Calculations on YGa4N5 in Pca21 with r2SCAN yield a density of 5.90 g/cm³, an energy above competing phases of 45 meV/atom and a cohesive energy of 4.81 eV/atom.

With PBEsol, we obtain for TiWB₂ in Pmc2₁ a density of 10.39 g/cm³, an energy above competing phases of 7 meV/atom and a states at Fermi level of 0.17 per eV per atom.

Calculations on Hg2ZnO3 in Cc with r²SCAN+rVV10 yield a density of 9.78 g/cm³, an energy above competing phases of 63 meV/atom and a cohesive energy of 2.74 eV/atom.

With r2SCAN, we obtain for Zr₂Mn₅Sn₃ in Pmm2 a density of 6.63 g/cm³, an energy above competing phases of 277 meV/atom, a cohesive energy of 3.73 eV/atom and a states at Fermi level of 0.62 per eV per atom.

With r²SCAN+rVV10, we obtain for CrNbRuSe6 in Pc a density of 6.47 g/cm³, an energy above competing phases of 54 meV/atom, a cohesive energy of 4.42 eV/atom and a states at Fermi level of 0.09 per eV per atom.

With r2SCAN, we obtain for ScCr₂Zn in P4/nmm a density of 5.61 g/cm³, an energy above competing phases of 102 meV/atom, a cohesive energy of 3.22 eV/atom and a states at Fermi level of 0.37 per eV per atom.

Calculations on BaMnSc₂S₅ in Cmc2₁ with r2SCAN yield a density of 3.74 g/cm³, an energy above competing phases of 65 meV/atom and a cohesive energy of 5.11 eV/atom.

Calculations on NiIrCl₅ in C2/m with r²SCAN+U+rVV10 yield a density of 4.75 g/cm³ and an energy above competing phases of 24 meV/atom.

With r2SCAN, we obtain for Zn₂ScNbN₄ in Pm a density of 5.80 g/cm³, an energy above competing phases of 55 meV/atom and a cohesive energy of 5.03 eV/atom.

With r2SCAN, we obtain for Li₃Fe₄As₃P in P4mm a density of 4.67 g/cm³, an energy above competing phases of 62 meV/atom, a cohesive energy of 3.64 eV/atom and a states at Fermi level of 0.18 per eV per atom.

Calculations on CsKCoH₃ in P1̄ with r2SCAN yield a density of 2.83 g/cm³, an energy above competing phases of 117 meV/atom, a cohesive energy of 2.35 eV/atom and a states at Fermi level of 0.05 per eV per atom.

As measured, NiO (Fm-3m) has a density of 6.67 g/cm³ (slightly nickel-deficient). Calculations on NiO in P63/mmc with r²SCAN+U+rVV10 yield a density of 6.78 g/cm³.